Computed values

We ran r2SCAN meta-GGA on monoclinic V2MoO8 (space group No. 5) (remark: doubtful: a label or description may not fit the structure that was computed) and found that its E − E(Cmm2 ordering) is 2.975 meV/atom.